{"compound": "polar o-Hf0.5Zr0.5O2 with 12.5% of the cations replaced by Ti", "system": "(001) film with εxx = εyy = -2% in the film plane, one quasirandom Hf14Zr14Ti4O64 supercell, monodomain, index 1 for the long axis, index 3 for the polarization direction relative to fluorite", "method": "GGA-PBEsol", "remark": "not checked against measurements", "piezoelectric constant d33,f of a clamped film (along its normal) [pm/V]": -1.98}
{"compound": "hexagonal tantalum nitride TaN", "space_group": "P-62m, no. 189", "system": "ε structure, uniaxial tensile stress in the [0001] direction", "method": "r2SCAN meta-GGA", "remark": "past the first instability in r2SCAN", "distance between the Ta-N neighbours that the load stretches most (at 20% tensile strain) [Å]": 2.332, "distance between the Ta-N neighbours that the load stretches most (at 22.5% tensile strain) [Å]": 2.358, "distance between the Ta-N neighbours that the load stretches most (at 25% tensile strain) [Å]": 2.384, "distance between the Ta-N neighbours that the load stretches most (at 27.5% tensile strain) [Å]": 2.411, "distance between the Ta-N neighbours that the load stretches most (at 30% tensile strain) [Å]": 2.438, "distance between the Ta-N neighbours that the load stretches most (at 32.5% tensile strain) [Å]": 2.465}
{"compound": "amorphous In-Ga oxide (In:Ga = 3:1)", "system": "O atom (bonded to 3 In and 1 Ga; 2.44 Å from the defect) at an O vacancy holding two H (charge 0; as two H on metals; the missing O was bonded to 3 In and 1 Ga; nearest metals Ga at 2.1 Å, In at 2.2 Å, In at 2.2 Å, In at 2.3 Å and In at 3.6 Å)", "method": "r2SCAN meta-GGA", "remark": "such values missed their lab check; a learned potential made the glass", "quadrupole coupling C_Q of ¹⁷O [MHz]": 2.03, "field-gradient asymmetry η": 0.62}
{"compound": "wurtzite AlN", "space_group": "P63mc, no. 186", "system": "(Si_Al + V_N) complex, charge -3, spin 1/2, about Cs symmetry, nucleus: Si with 3 Al at 2.32 to 2.35 Å and 2 N at 2.65 to 2.66 Å, part of the defect and with the most spin", "method": "HSE06 hybrid DFT", "net spin on the atom (in its Voronoi cell) [electrons]": 0.399, "net s spin on the atom (in its PAW sphere) [electrons]": 0.100, "net p spin on the atom (in its PAW sphere) [electrons]": 0.113, "net d spin on the atom (in its PAW sphere) [electrons]": 0.003}
{"compound": "the second intermediate in the aqueous cleavage of the Sc-N bond of ScCl2(H2O)-NHSc(OH)2(H2O) (a cluster model of ScN) by HF2⁻", "system": "3 further explicit waters, etchant at 1 mol/L, a path on which the metal first binds the new group; at this point: with the bond whole and a new group other than water on the metal", "method": "ωB97M-V/SMD//B3LYP-D4", "Sc-N Wiberg bond order (bond to the leaving group)": 0.42, "intrinsic atomic orbital charge on the central Sc [e]": 1.19, "intrinsic atomic orbital charge on the leaving N [e]": -1.00}
{"compound": "interstitial O near the interface of SiO2 with the polar 4H-SiC faces, (0001) and (000-1)", "system": "0.6 Å into the amorphous SiO2 from interface 2, the C face, (000-1), of 4H-SiC against SiO2, bonded to 2 Si at charge 0, bonded to 2 Si at charge -2, Fermi level at the VBM of 4H-SiC, against O2 molecules", "method": "r2SCAN meta-GGA", "remark": "one site in one model; the defect moves or rebonds away from this site; not checked against measurements", "formation energy (charge 0) [eV]": -2.24}
{"compound": "solid C4ClF10Sb (SMILES FC(F)(F)[C](F)(F)[Sb]([Cl])[C](F)(F)C(F)(F)F)", "system": "molecular crystal, SG P21/c, 4 f.u./primitive cell", "method": "r2SCAN+rVV10//rev-vdW-DF2", "remark": "the same calculation in rev-vdW-DF2 missed its lab check on differences between like compounds; melting and decomposition are ignored; the crystal's bond lengths may be wrong, to judge by measurements", "log10 of the vapor pressure in Pa (-50 °C)": -3.4, "log10 of the vapor pressure in Pa (0 °C)": 0.3, "log10 of the vapor pressure in Pa (25 °C)": 1.7, "log10 of the vapor pressure in Pa (50 °C)": 2.8, "sublimation temperature at a vapor pressure of 1 Torr [K]": 307}
{"compound": "interstitial H near the interface of HfO2/SiO2 on Si(110)", "system": "0.1 Å into the Si from interface 1, the upper (110) face of Si against SiO2, bonded to 1 O at charge +1, bonded to 1 Si at charge -1, Fermi level at the VBM of Si, against H2 molecules", "method": "r2SCAN meta-GGA", "remark": "one site in one model; its rebonding leaves an atom further out short of a bond; not checked against measurements", "formation energy (charge 0) [eV]": 1.07}